Computed values

| compound | space group | system | method | remark | result |
|---|---|---|---|---|---|
| gas-phase dissociative electron attachment e⁻ + HfCl2(NMe2) → HfCl(NMe2)⁻ + Cl | - | - | CCSD(T)//ωB97X-D3(BJ) | not checked against measurements | thermochemical onset at 0 K 4.53 eV |
| a-InGaZnO4 obtained at a quenching rate of 270 K ps⁻¹ | - | Zn atom (bonded to 4 O at 1.96 to 2.02 Å), defect-free, quenched sample 1 | r2SCAN | such values missed their lab check; a learned potential made the glass | C_Q (e²qQ/h) of ⁶⁷Zn 19.3 MHz; quadrupolar asymmetry parameter η_Q 0.32 |
| the gas-phase reaction GeH3(nPr) → GeH4 + propene | - | - | CCSD(T)//ωB97M-V | not checked against measurements | one-step activation enthalpy at 298 K 333.9 kJ mol⁻¹ |
| dissociation of adsorbed Al(CH3)Cl into adsorbed Al(CH3) and Cl on Mo(111) | - | - | optB88-vdW//rev-vdW-DF2 | the same calculation in rev-vdW-DF2 missed its lab check | energy barrier for the surface reaction from the adsorbed initial state 0.19 eV |
| reaction CH3CH2OH* + F* → CH3CH2O* + HF* on the Ir(111) surface | - | - | rev-vdW-DF2 | - | stretched O-H bond length in the TS geometry (bond breaking) 2.37 angstrom; TS H···F distance (bond formation) 0.94 angstrom; modulus of the imaginary harmonic frequency of the transition structure on a rigid slab 180 cm-1; net Bader charge of the adsorbate at the transition state -0.39 e; ΔZPE‡ (forward) -0.09 eV |
| WN/o-HfO2/WN stack in short circuit ((111)-oriented Pca2_1 film, N-terminated (0001) electrodes) | - | 6 cation planes thick, NiAs-type WN strained to fit the film, abrupt single-domain model, polarization counted from cubic fluorite | PBEsol on r2SCAN+rVV10 geometries | the same calculation in HSE06 missed its lab check; the electrode is strained by up to 5.0%; an electrode reconstructed | electron injection barrier at the electrode from which the polarization points away 1.75 eV; E_C − E_F at the interface that the polarisation points towards 2.56 eV; p-type SBH (polarization away from the interface) 2.61 eV; p-type Schottky barrier with polarisation pointing towards the interface 1.79 eV |
| clean AlN(10-10) | - | O atom (bonded to C, and to Al of the surface) of intact adsorbed HCOOH, coverage 1.08 per nm² | r2SCAN ΔSCF on r2SCAN+rVV10 geometries | its lab check passed, but had no case like this; at best metastable, as a reacted form is lower | O 1s XPS binding energy referred to the vacuum level of the surface before adsorption and calibrated to a single measured peak 535.43 eV |
| dissociation of adsorbed CH3CHOH into adsorbed CH3CHO and H on Rh(111) | - | - | harmonic transition-state theory on rev-vdW-DF2 | this method missed its lab check on barriers | log10 of the rate constant of the forward reaction in s⁻¹ at 200 °C 7.6; log10 of the rate constant of the forward reaction in s⁻¹ at 300 °C 8.6; log10 of the rate constant of the forward reaction in s⁻¹ at 400 °C 9.3; log10 of the reverse rate constant in s⁻¹ at 300 °C, per site at unit coverages 5.3 |
| OH-terminated α-cristobalite SiO2(101) with 4.9 single Si-OH groups per nm² | - | band of the O-H stretch of OH bonded to Hf (the higher in wavenumber of 2 such; one mode per cell) at the reacting site after the step Hf-O-H* + SiH3(NiPr2) → Hf-O-SiH3* + HNiPr2 (earlier: HfCl4 binds at O-H and loses Cl as HCl, then H2O replaces the grafted group's Cl with OH, releasing HCl (three times)), 1.6 nm² cell | rev-vdW-DF2 | the product may have lower forms | mean bond length ⟨r⟩ of the stretching bonds 0.969 angstrom |
| m-zirconia | - | Al(Zr), charge +1, spin 1, about C1 symmetry | DD-PBE0 on HSE06 geometries | a lower, rearranged state exists | combined contribution of all aluminum atoms to the net spin magnetisation -0.01 electrons; combined contribution of all oxygen atoms to the net spin magnetisation 2.07 electrons; combined contribution of all zirconium atoms to the net spin magnetisation -0.06 electrons |
| the reaction Ta(CH3CH(CH2)CH3)F4* → Ta(CH3C(CH2)CH3)F4* + H* on Al-terminated Al3Ta(110) | - | - | RPBE//rev-vdW-DF2 | the barrier may be too low, as DFT didn't follow the whole path | energy barrier for the surface reaction from the adsorbed initial state 0.62 eV |
| amorphous HfO2 with 6.7 OH/nm² | - | reaction O-[C3H9Si]* + MoO2Cl2 → O-MoOCl2(O[C3H9Si])* at a full inhibitor layer of (dimethylamino)trimethylsilane (bound by SiMe3(NMe2) + H* → SiC3H9* + C2H7N; 2.5 per nm²), 1.19 nm² cell, gas at 10 Pa | transition-state theory on r2SCAN+rVV10 | not checked against measurements; an unconfirmed saddle; one patch of a glass that a learned potential made; the product can fall back, so it assumes a further step that takes 1 s; with estimated vibrations | log10 of the net rate per site in s⁻¹ at 250 °C, ignoring competing reactions -4.4; log10 of the net rate per site in s⁻¹ at 400 °C, ignoring competing reactions -6.3; log10 of the net rate per site in s⁻¹ at 550 °C, ignoring competing reactions -7.7 |
| amorphous mixed oxide of indium, gallium and zinc in the atomic proportions 2:1:1 | - | O atom (of a hydroxyl; neighbours Zn at 2.10 Å (which has 4 O), In at 2.21 Å (5 O), In at 2.28 Å (5 O); H at 1.007 Å; 1.01 Å from the defect) at interstitial H (charge +1; as a hydroxyl; nearest metals Ga at 2.5 Å, Zn at 2.6 Å, In at 2.7 Å, Zn at 2.8 Å and In at 3.0 Å) | HSE06 ΔSCF on r2SCAN geometries | a learned potential made the glass; includes a lasting rearrangement of the glass; without the cell's charged background, about 0.2 eV higher per unit of positive charge | oxygen 1s core-level binding energy minus its mean value in the film without defects 1.14 eV |
| gaseous AlMeBr | - | name: bromo(methyl)aluminium | binary-encounter-Bethe (BEB) theory on Hartree-Fock orbitals with an ωB97M-V threshold | not checked against measurements | maximum total EI cross section 10.5 Å²; electron energy at which the ionization cross section peaks 60 eV |
| one Ti atom on suspended single-layer 1H-WSe2 with a pair of neighbouring V_Se in the upper face | - | where it lands from above, in a periodic sheet of 79 atoms | r2SCAN+rVV10 | - | HOMO level, with the atom-side vacuum level as zero -5.04 eV; E_LUMO vs. vacuum level on the side with the atom -3.99 eV |
| helium–iodine neutral-atom pair in isolation | - | lowest electronic state found, relative to the separate atoms | scalar-relativistic MP2 | not checked against measurements | pair potential V(r) at r = 0.8 Å 62.50 eV; pair potential V(r) at r = 0.9 Å 40.06 eV; pair potential V(r) at r = 1 Å 26.43 eV; pair potential V(r) at r = 1.1 Å 18.01 eV; pair potential V(r) at r = 1.2 Å 12.59 eV; pair potential V(r) at r = 1.3 Å 8.952 eV |
| clean RuAl(110) | - | surface Ru atom (bonded to 6 Al and 4 Ru, and to C of the adsorbate; 0.1 Å above the adsorbate-free surface's top heavy atom; one of 2 alike) beside intact adsorbed CF2, coverage 1.00 per nm² | RPBE ΔSCF on r2SCAN+rVV10 geometries | its lab check passed, but had no case like this; its calibration, in a metal, may not carry over; at best metastable, as a reacted form is lower | binding energy of the Ru 3d5/2 photoemission line (zero at the Fermi level, calibrated using one measured line) 278.95 eV |
| amorphous mixed oxide of indium, gallium and zinc in the atomic proportions 3:1:2 | - | O atom (bonded to 3 In and 1 Zn; 3.32 Å from the defect) at interstitial H (charge -1; as a hydroxyl; nearest metals In at 2.7 Å, In at 2.8 Å, In at 2.8 Å, Ga at 2.9 Å and Zn at 3.3 Å) | r2SCAN | such values missed their lab check; a learned potential made the glass; it may ionize in a larger cell; metals trap two of the electrons, and in HSE06 such forms are almost never as stable as charge +1 | ¹⁷O quadrupolar coupling constant C_Q 1.93 MHz; quadrupolar asymmetry parameter η_Q 0.77 |
| F2 on Cl-terminated Si0.5Ge0.5(100)-(2×1), with one Cl per dimer atom | - | coverage 0.82 per nm², intact | HSE06-D3//r2SCAN+rVV10 | not checked against measurements; one random arrangement of the alloy; at best metastable, as a reacted form is lower in r2SCAN+rVV10 | binding energy to the surface (negative if bound) -0.03 eV |
| otherwise saturated H/Si(001)-(2×1) surface | - | reaction SiF4(g) → SiF3* + F* (dissociative adsorption) at the two atoms of one dimer (bare Si and bare Si), 2.36 nm² cell | HSE06-D3(BJ)//r2SCAN+rVV10 with a ωB97M-V cluster correction | not checked against measurements | pre-reaction adsorption energy (negative = energetically favorable) -0.29 eV; ΔE_rxn (separated reactants → product) -2.03 eV |
| H loss from cyclo[C(CH2CH3)CH2CH2CH2CH]* to the surface, giving cyclo[C(CH2CH3)CH2CH2CHCH]* + H*, on Ru(10-15) | - | - | r2SCAN+rVV10//rev-vdW-DF2 | the same calculation in rev-vdW-DF2 missed its lab check | energy barrier for the surface reaction from the adsorbed initial state 0.24 eV; transition-state energy referenced to the vapour-phase reactant -2.34 eV |
| amorphous-phase AlF3 | - | reaction Al(acac)* + 2 F* → Al vacancy + AlF2(acac)(g) at a top Al atom (originally bonded to 5 F), 1.39 nm² cell | HSE06-D3(BJ)//r2SCAN+rVV10 | not checked against measurements; one site of one small amorphous model | desorption energy (E_des) of the etch product 3.19 eV |
| 3C-silicon carbide | F-43m, cubic | Ir(C), charge +1, no free-carrier scattering, 1e20 defects/cm³ | PBEsol (partly with r2SCAN force constants) + T-matrix and Boltzmann transport | the same calculation in r2SCAN missed its lab check on dopants that give free carriers; the defect's scattering is probably a little low; from a small supercell, whose images affect the defect strongly | average defect scattering rate of 2 THz phonons from the force-constant difference alone 0.14 ns⁻¹; average defect scattering rate of 3 THz phonons from the force-constant difference alone 0.81 ns⁻¹; average defect scattering rate of 4 THz phonons from the force-constant difference alone 3.4 ns⁻¹; average defect scattering rate of 6 THz phonons from the force-constant difference alone 210 ns⁻¹; average defect scattering rate of 8 THz phonons from the force-constant difference alone 130 ns⁻¹; average defect scattering rate of 12 THz phonons from the force-constant difference alone 81 ns⁻¹ |
| amorphous WO3 with 4.1 OH per nm² (a model of tungsten's native oxide) | - | reaction O-H* + Ru(tmm)(CO)3 → O-Ru(CO)3(tmm·H)* (Ru(tmm)(CO)3 = tricarbonyl(trimethylenemethane)ruthenium) at a full inhibitor layer of acetic acid (bound by AcOH + OH* → C2H3O2* + H2O; 3.4 per nm²), 1.46 nm² cell, gas at 10 Pa | transition-state theory on rev-vdW-DF2//r2SCAN+rVV10 | not checked against measurements; an unconfirmed saddle; one patch of a glass that a learned potential made; the product can fall back, so it assumes a further step that takes 1 s; with estimated vibrations | log10 of the net rate per site in s⁻¹ at 150 °C, ignoring competing reactions -22.4; log10 of the net rate per site in s⁻¹ at 250 °C, ignoring competing reactions -20.8; log10 of the net rate per site in s⁻¹ at 350 °C, ignoring competing reactions -19.7 |
| InAs (F-43m) at a substitutional Si doping level of 5.6×10²⁰ cm⁻³ (As-site dopant fraction x = 3.12%) | - | periodic array of neutral dopants, at the undoped r2SCAN+rVV10 lattice, no spin-orbit coupling | LAK on r2SCAN geometries | the same calculation in HSE06 missed its lab check | Moss–Burstein shift from rigid-band doping of the pure host to the same hole concentration 0.353 eV; rigid-band optical mass of the undoped host at the same hole density 0.490 m_0; unscreened plasma frequency ħω_p (rigid-band model of the undoped host, same hole density) 1.25 eV |
| amorphous mixed oxide of indium, gallium and zinc in the atomic proportions 1:3:2 | - | Ga atom (bonded to 4 O; 3.50 Å from the defect) at an O vacancy holding one H (charge +1; as H on metal; the missing O was bonded to 1 In, 1 Ga and 2 Zn; nearest metals Ga at 1.7 Å, Zn at 2.1 Å, Zn at 2.3 Å, In at 2.8 Å and Ga at 3.5 Å) | LAK on r2SCAN geometries | such values missed their lab check; a learned potential made the glass; the sign means little, as η is near 1 | nuclear quadrupole coupling constant C_Q of ⁷¹Ga 13.6 MHz |
| bare Mo(110) vs. a-InGaZnO4 (6.9 OH/nm²) | - | initial uptake of MoO2Cl2 after the inhibitor (dimethylamino)trimethylsilane (100 Pa; a layer with a one-molecule gap in each cell wherever it stays), precursor at 10 Pa | transition-state theory on r2SCAN+rVV10 (no better than guessing on published processes) | this method missed its lab check on sticking probabilities; first steps on ideal surfaces, not a film's selectivity; one patch of a glass that a learned potential made; the limits are for a further step that takes 1 s or no time; the slab has a lower form; this approach missed its lab check on selectivity; uptake on InGaZnO4 is rough; uptake on Mo(110) may be too high | lower limit of log_10[R_uptake(Mo(110))/R_uptake(InGaZnO4)] at 400 °C 0.0; upper bound of log_10(r_Mo(110)/r_InGaZnO4), r = uptake rate, at 400 °C 3.6 |
| dissociative electron ionisation of an isolated SnF2(OH)2 molecule into SnF(OH)2⁺, atomic fluorine and 2 outgoing electrons | - | - | ωB97M-V//ωB97X-D3(BJ) | not checked against measurements | thermochemical onset at 0 K 13.40 eV |
| rock-salt zirconium nitride | - | Mg(Zr) | PBEsol | not checked against measurements | change in defect formation energy at -1.5% volumetric strain under hydrostatic deformation -64 meV; change in defect formation energy at +1.5% volumetric strain under hydrostatic deformation 56 meV; ΔE_f at -2% biaxial strain in the (001) plane -179 meV; ΔE_f at +2% biaxial strain in the (001) plane 82 meV; formation energy relative to the unstrained crystal at -1% strain under [100] uniaxial stress -34 meV; formation energy relative to the unstrained crystal at +1% strain under [100] uniaxial stress 21 meV |
| monoclinic (P21/c) Hf0.5Zr0.5O2 with Gd on 6.25% of the cation sites, Si on 3.12% of the cation sites and compensating vacancies on 1.56% of the O sites | - | stress-free, one quasi-random Zr15Hf14Gd2SiO63 cell | PBEsol | not checked against measurements | shortest pseudocubic lattice parameter 5.146 angstrom; length of the middle pseudocubic axis 5.211 angstrom; long-axis lattice parameter of the pseudocubic cell 5.306 angstrom |
| F⁻-assisted Si–O hydrolysis step in the aqueous etching of SiO2 (modeled by the Si(OH)2F-OSi(OH)3 cluster) | - | 3 further explicit waters, etchant at 1 mol/L, associative path | ωB97M-V/C-PCM//B3LYP-D4 | this method missed its lab check; in ωB97M-V/SMD it lies below a neighboring minimum, so is no barrier from that side | ΔG‡(TS1) vs. separated reactants (Si–O formation, 25 °C) 12.4 kJ mol⁻¹ |
| gas-phase reaction Sc(NMe2)3 → Sc(NMe2)2 + NMe2 | - | - | a collision-limit estimate on CCSD(T)//PBE0-D3(BJ) | not checked against measurements | log10 of the upper-bound first-order rate constant (s⁻¹) in the high-pressure limit at 200 °C -21.5; log10 of the upper-bound first-order rate constant (s⁻¹) in the high-pressure limit at 300 °C -14.3; log10 of the upper-bound first-order rate constant (s⁻¹) in the high-pressure limit at 400 °C -9.2 |